Simulation summary

Within transition-state theory on ωB97M-V//r2SCAN+rVV10, butanethiol adsorbed on α-cristobalite SiO2(101) (Si-H coverage 4.9 nm⁻²) (A = 1.63 nm², P = 10 Pa) (remark: not checked against measurements) is found to have a log10(equilibrium coverage) of the molecularly adsorbed species at 250 °C, as a fraction of sites and with reactions neglected of -8.8.